DFT (LDA) run on CaFCl [P4/nmm], -0.75% biaxial strain in the (001) plane (remark: doubtful) finished: hole eff. mass (directional harmonic avg.) = 1.284 mₑ